reaction Ir(CH2CHCH2)3(g) + 21 N2O(g) → Ir(s) + 9 CO2(g) + 9/2 H2(g) + 21 N2(g) + 3 H2O(g)
functional: RPBE//rev-vdW-DF2
remark: this method missed its lab check, putting depositions too far uphill
electronic reaction energy: -51.45 eV
reaction free energy with each gas at 1 bar (200 °C): -63.67 eV
reaction free energy with each gas at 1 bar (300 °C): -65.86 eV
reaction free energy with each gas at 1 bar (400 °C): -68.10 eV

reaction 4 Rh(s) + Si2H6(g) → 2 Rh2Si(s) + 3 H2(g)
functional: r2SCAN+rVV10//rev-vdW-DF2
remark: not checked against measurements
electronic reaction energy: -5.00 eV
reaction free energy with each gas at 1 bar (200 °C): -6.02 eV
reaction free energy with each gas at 1 bar (300 °C): -6.21 eV
reaction free energy with each gas at 1 bar (400 °C): -6.40 eV

the reaction 1/2 [Al(N(CH3)2)3]2(g) + IrCp(CO)2(g) → IrAl(s) + CpH(g) + 3 CH3NCH2(g) + 2 CO(g) + H2(g)
functional: RPBE//rev-vdW-DF2
remark: this method missed its lab check, putting depositions too far uphill
electronic reaction energy: 3.33 eV
reaction free energy with each gas at 1 bar (200 °C): -1.32 eV
reaction free energy with each gas at 1 bar (300 °C): -2.16 eV
reaction free energy with each gas at 1 bar (400 °C): -3.00 eV

reaction Rh(C2H4)2(acac)(g) + 3/4 CH3OH(g) → Rh(s) + 2 C2H4(g) + 3/2 C2H2(g) + 11/4 CO(g) + 7/2 H2(g), acac: acetylacetonate
functional: rev-vdW-DF2
remark: this method missed its lab check, putting depositions too far uphill
electronic reaction energy: 8.06 eV
reaction free energy with each gas at 1 bar (200 °C): 1.42 eV
reaction free energy with each gas at 1 bar (300 °C): 0.27 eV
reaction free energy with each gas at 1 bar (400 °C): -0.88 eV

the reaction Ru(C2H5)Cp(CO)2(g) + 19/3 O3(g) → Ru(s) + 7 CO2(g) + 2 CO(g) + 5 H2O(g)
functional: RPBE//rev-vdW-DF2
remark: this method missed its lab check, putting depositions too far uphill
electronic reaction energy: -46.76 eV
reaction free energy with each gas at 1 bar (200 °C): -51.02 eV
reaction free energy with each gas at 1 bar (300 °C): -51.94 eV
reaction free energy with each gas at 1 bar (400 °C): -52.85 eV

reaction TiCpCl3(g) + Si2Cl6(g) + 7 H2(g) → TiSi2(s) + 5/2 C2H4(g) + 9 HCl(g)
functional: RPBE//rev-vdW-DF2
remark: this method missed its lab check, putting depositions too far uphill
electronic reaction energy: 6.41 eV
reaction free energy with each gas at 1 bar (200 °C): 4.51 eV
reaction free energy with each gas at 1 bar (300 °C): 4.06 eV
reaction free energy with each gas at 1 bar (400 °C): 3.62 eV

the reaction Mo((CH3)3CN)2Cl2(g) + 3/5 N2O(g) → Mo(s) + 8/5 CH3C(CH3)NH(g) + 8/5 CH3CN(g) + 3/10 O2(g) + 2 HCl(g)
functional: RPBE//rev-vdW-DF2
remark: this method missed its lab check, putting depositions too far uphill
electronic reaction energy: 3.11 eV
reaction free energy with each gas at 1 bar (200 °C): -0.25 eV
reaction free energy with each gas at 1 bar (300 °C): -0.87 eV
reaction free energy with each gas at 1 bar (400 °C): -1.48 eV

the reaction 7 AlH3(N(CH3)3)(g) + TiCl4(g) → Al3Ti(s) + 4 AlH2Cl(g) + 7 N(CH3)3(g) + 13/2 H2(g)
functional: optB88-vdW//rev-vdW-DF2
remark: this method missed its lab check, putting depositions too far uphill
electronic reaction energy: 3.47 eV
reaction free energy with each gas at 1 bar (200 °C): -3.05 eV
reaction free energy with each gas at 1 bar (300 °C): -4.29 eV
reaction free energy with each gas at 1 bar (400 °C): -5.52 eV

reaction 1/2 [RhCl(CO)2]2(g) + 2 SiH2I2(g) → RhSi(s) + SiI4(g) + 2 CO(g) + 3/2 H2(g) + HCl(g)
functional: optB88-vdW//rev-vdW-DF2
remark: this method missed its lab check, putting depositions too far uphill
electronic reaction energy: 0.00 eV
reaction free energy with each gas at 1 bar (200 °C): -1.82 eV
reaction free energy with each gas at 1 bar (300 °C): -2.16 eV
reaction free energy with each gas at 1 bar (400 °C): -2.50 eV

reaction Ta(CH3)3Cl2(g) + H2(g) → Ta(s) + 3 CH3(g) + 2 HCl(g)
functional: r2SCAN+rVV10//rev-vdW-DF2
remark: this method missed its lab check, putting depositions too far uphill
electronic reaction energy: 6.26 eV
reaction free energy with each gas at 1 bar (200 °C): 3.97 eV
reaction free energy with each gas at 1 bar (300 °C): 3.55 eV
reaction free energy with each gas at 1 bar (400 °C): 3.13 eV

reaction 3 Pt(MeCp)(CH3)3(g) + SiHCl3(g) → Pt3Si(s) + 3 cyclo[C(CH2)CHCHCHCH](g) + 2 C2H4(g) + 5 CH4(g) + 3 HCl(g)
functional: optB88-vdW//rev-vdW-DF2
remark: this method missed its lab check, putting depositions too far uphill
electronic reaction energy: -0.85 eV
reaction free energy with each gas at 1 bar (200 °C): -7.05 eV
reaction free energy with each gas at 1 bar (300 °C): -8.20 eV
reaction free energy with each gas at 1 bar (400 °C): -9.33 eV

reaction 2 CoCp(CO)2(g) + SiCl4(g) + 3 H2(g) → Co2Si(s) + 2 CpH(g) + 4 CO(g) + 4 HCl(g)
functional: RPBE//rev-vdW-DF2
remark: this method missed its lab check, putting depositions too far uphill
electronic reaction energy: 4.52 eV
reaction free energy with each gas at 1 bar (200 °C): 1.44 eV
reaction free energy with each gas at 1 bar (300 °C): 0.82 eV
reaction free energy with each gas at 1 bar (400 °C): 0.21 eV

net deposition reaction NbF5 (g) + 13⁄4 Si3H8 (g) -> NbSi2 (s) + 5⁄4 SiF4 (g) + 13⁄2 SiH4 (g)
functional: RPBE//rev-vdW-DF2
remark: this method missed its lab check, putting depositions too far uphill
electronic reaction energy: -3.39 eV
reaction free energy with each gas at 1 bar (200 °C): -4.71 eV
reaction free energy with each gas at 1 bar (300 °C): -4.95 eV
reaction free energy with each gas at 1 bar (400 °C): -5.18 eV

reaction 2 Ir(s) + B2H6(g) → 2 IrB(s) + 3 H2(g)
functional: rev-vdW-DF2
remark: not checked against measurements
electronic reaction energy: -0.90 eV
reaction free energy with each gas at 1 bar (200 °C): -2.27 eV
reaction free energy with each gas at 1 bar (300 °C): -2.48 eV
reaction free energy with each gas at 1 bar (400 °C): -2.70 eV

reaction 4 RhAl(s) + [Al(N(CH3)2)3]2(g) → 6 AlN(s) + 4 Rh(s) + 3 C(s) + 9 CH4(g)
functional: r2SCAN+rVV10//rev-vdW-DF2
remark: this method missed its lab check, putting depositions too far uphill
electronic reaction energy: -10.77 eV
reaction free energy with each gas at 1 bar (200 °C): -16.17 eV
reaction free energy with each gas at 1 bar (300 °C): -17.12 eV
reaction free energy with each gas at 1 bar (400 °C): -18.06 eV

reaction 2 Al(CH3CH(CH2)CH3)3(g) + Ni(acac)2(g) → Ni(s) + 2 Al(CH3CH(CH2)CH3)2(acac)(g) + 2 CH3C(CH2)CH3(g) + H2(g), acac: acetylacetonate
functional: optB88-vdW//rev-vdW-DF2
remark: this method missed its lab check, putting depositions too far uphill
electronic reaction energy: -3.14 eV
reaction free energy with each gas at 1 bar (200 °C): -4.70 eV
reaction free energy with each gas at 1 bar (300 °C): -4.98 eV
reaction free energy with each gas at 1 bar (400 °C): -5.25 eV

reaction 7/2 [AlH(CH3)2]2(g) + 1/3 [CuI]3(g) → CuAl2(s) + 4 Al(CH3)3(g) + Al(CH3)2I(g) + 7/2 H2(g)
functional: r2SCAN+rVV10//rev-vdW-DF2
remark: this method missed its lab check, putting depositions too far uphill
electronic reaction energy: 1.00 eV
reaction free energy with each gas at 1 bar (200 °C): -2.38 eV
reaction free energy with each gas at 1 bar (300 °C): -3.02 eV
reaction free energy with each gas at 1 bar (400 °C): -3.67 eV

the reaction CoCp(CO)2(g) + 2 AlH(CH3)2(g) → CoAl(s) + AlCp(g) + 1/2 C2H4(g) + 2 CO(g) + 3 CH4(g)
functional: rev-vdW-DF2
remark: this method missed its lab check, putting depositions too far uphill
electronic reaction energy: -1.14 eV
reaction free energy with each gas at 1 bar (200 °C): -2.71 eV
reaction free energy with each gas at 1 bar (300 °C): -3.06 eV
reaction free energy with each gas at 1 bar (400 °C): -3.38 eV

reaction 4 RhSi(s) + RhCp(CO)2(g) → Rh5Si3(s) + SiO2(s) + 23/4 C(s) + 5/4 CH4(g)
functional: RPBE//rev-vdW-DF2
remark: this method missed its lab check, putting depositions too far uphill
electronic reaction energy: -5.85 eV
reaction free energy with each gas at 1 bar (200 °C): -5.41 eV
reaction free energy with each gas at 1 bar (300 °C): -5.33 eV
reaction free energy with each gas at 1 bar (400 °C): -5.24 eV

the reaction 3/2 TiSi2(s) + Si2Cl6(g) → 5 Si(s) + 3/2 TiCl4(g)
functional: optB88-vdW//rev-vdW-DF2
remark: this method missed its lab check, putting depositions too far uphill
electronic reaction energy: -1.12 eV
reaction free energy with each gas at 1 bar (200 °C): -1.50 eV
reaction free energy with each gas at 1 bar (300 °C): -1.57 eV
reaction free energy with each gas at 1 bar (400 °C): -1.64 eV

reaction 2 Ru(dmbd)(CO)3(g) + 6 SiH3Cl(g) → Ru2Si3(s) + 3 SiCl2(g) + 6 C2H2(g) + 6 CO(g) + 13 H2(g), dmbd: 2,3-dimethylbutadiene
functional: rev-vdW-DF2
remark: this method missed its lab check, putting depositions too far uphill
electronic reaction energy: 21.46 eV
reaction free energy with each gas at 1 bar (200 °C): 6.35 eV
reaction free energy with each gas at 1 bar (300 °C): 3.64 eV
reaction free energy with each gas at 1 bar (400 °C): 0.93 eV

reaction Pt(CH3)2(CO)2(g) → Pt(s) + 2 CO(g) + 2 CH3(g)
functional: r2SCAN+rVV10//rev-vdW-DF2
remark: this method missed its lab check, putting depositions too far uphill
electronic reaction energy: 3.83 eV
reaction free energy with each gas at 1 bar (200 °C): 1.52 eV
reaction free energy with each gas at 1 bar (300 °C): 1.11 eV
reaction free energy with each gas at 1 bar (400 °C): 0.70 eV

reaction TaCl5(g) + 3/2 Si3H8(g) → TaSi2(s) + 5/2 SiCl2(g) + 6 H2(g)
functional: r2SCAN+rVV10//rev-vdW-DF2
remark: this method missed its lab check, putting depositions too far uphill
electronic reaction energy: 2.29 eV
reaction free energy with each gas at 1 bar (200 °C): -1.33 eV
reaction free energy with each gas at 1 bar (300 °C): -2.00 eV
reaction free energy with each gas at 1 bar (400 °C): -2.68 eV

the reaction Mo(C6H6)2(g) + 2 SiH2I2(g) → MoSi2(s) + 2 C6H6(g) + 4 HI(g)
functional: rev-vdW-DF2
remark: this method missed its lab check, putting depositions too far uphill
electronic reaction energy: -0.64 eV
reaction free energy with each gas at 1 bar (200 °C): -2.60 eV
reaction free energy with each gas at 1 bar (300 °C): -2.97 eV
reaction free energy with each gas at 1 bar (400 °C): -3.34 eV

reaction 5/4 [Al(N(CH3)2)3]2(g) + NiCp(NO)(g) + 1/10 H2(g) → NiAl(s) + 1/2 Al(N(CH3)2)3(g) + AlCp(g) + 3/5 HN(CH3)2(g) + 27/5 CH3NCH2(g) + NH3(g) + H2O(g)
functional: r2SCAN+rVV10//rev-vdW-DF2
remark: this method missed its lab check, putting depositions too far uphill
electronic reaction energy: 7.33 eV
reaction free energy with each gas at 1 bar (200 °C): 0.97 eV
reaction free energy with each gas at 1 bar (300 °C): -0.23 eV
reaction free energy with each gas at 1 bar (400 °C): -1.43 eV

the reaction 3 Al3Ti(s) + Al(CH3)3(g) → 3 TiC(s) + 10 Al(s) + 9/2 H2(g)
functional: optB88-vdW//rev-vdW-DF2
remark: this method missed its lab check, putting depositions too far uphill
electronic reaction energy: 0.29 eV
reaction free energy with each gas at 1 bar (200 °C): -2.22 eV
reaction free energy with each gas at 1 bar (300 °C): -2.57 eV
reaction free energy with each gas at 1 bar (400 °C): -2.92 eV

reaction [CoCl2]2(g) → 2 CoCl2(s)
functional: optB88-vdW//rev-vdW-DF2
remark: this method missed its lab check, putting depositions too far uphill
electronic reaction energy: -2.57 eV
reaction free energy with each gas at 1 bar (200 °C): -1.34 eV
reaction free energy with each gas at 1 bar (300 °C): -1.09 eV
reaction free energy with each gas at 1 bar (400 °C): -0.85 eV

reaction 6 RuSi(s) + Ru3(CO)12(g) → 6 SiO2(s) + 9 Ru(s) + 12 C(s)
functional: rev-vdW-DF2
remark: this method missed its lab check, putting depositions too far uphill
electronic reaction energy: -27.59 eV
reaction free energy with each gas at 1 bar (200 °C): -24.07 eV
reaction free energy with each gas at 1 bar (300 °C): -23.39 eV
reaction free energy with each gas at 1 bar (400 °C): -22.70 eV

reaction 2 CoSi(s) + Si2H6(g) → 2 CoSi2(s) + 3 H2(g)
functional: rev-vdW-DF2
remark: not checked against measurements
electronic reaction energy: -0.91 eV
reaction free energy with each gas at 1 bar (200 °C): -1.91 eV
reaction free energy with each gas at 1 bar (300 °C): -2.09 eV
reaction free energy with each gas at 1 bar (400 °C): -2.28 eV

reaction 3 Rh(C2H4)2Cp(g) + 4 SiH3CH3(g) → Rh3Si4(s) + 3 CpH(g) + 8 C2H4(g) + 13/2 H2(g)
functional: RPBE//rev-vdW-DF2
remark: this method missed its lab check, putting depositions too far uphill
electronic reaction energy: -1.28 eV
reaction free energy with each gas at 1 bar (200 °C): -8.51 eV
reaction free energy with each gas at 1 bar (300 °C): -9.86 eV
reaction free energy with each gas at 1 bar (400 °C): -11.21 eV

reaction 2 Co(iPr-dad)2(g) + 9 AlH3(N(CH3)3)(g) → Co2Al9(s) + 9 N(CH3)3(g) + 12 C2H4(g) + 8 HCN(g) + 35/2 H2(g), iPr-dad: 1,4-diisopropyl-1,4-diazabutadiene
functional: optB88-vdW//rev-vdW-DF2
remark: this method missed its lab check, putting depositions too far uphill
electronic reaction energy: 19.47 eV
reaction free energy with each gas at 1 bar (200 °C): -7.72 eV
reaction free energy with each gas at 1 bar (300 °C): -12.74 eV
reaction free energy with each gas at 1 bar (400 °C): -17.76 eV

the reaction Co(iPr-amd)2(g) + Si2H6(g) → CoSi2(s) + 2 CH3CCH(g) + 4 CH3CN(g) + C2H4(g) + 8 H2(g), iPr-amd: N,N'-diisopropylacetamidinate
functional: optB88-vdW//rev-vdW-DF2
remark: this method missed its lab check, putting depositions too far uphill
electronic reaction energy: 8.56 eV
reaction free energy with each gas at 1 bar (200 °C): -2.17 eV
reaction free energy with each gas at 1 bar (300 °C): -4.03 eV
reaction free energy with each gas at 1 bar (400 °C): -5.90 eV